Within rev-vdW-DF2, a single Ru-for-Mo substitution 2.4 Å deep in the Si-terminated (10-11) slab of hexagonal MoSi2 is found to have a Δz of Ru from the topmost clean-surface atoms (positive outward) of -2.46 Å, a deviation of the ruthenium atom from the regular lattice position of 0.11 Å, a shortest d(Ru–Si) of 2.46 Å, a Bader charge on Ru of -0.72 e and a largest host-lattice atomic displacement u_max of 0.23 Å.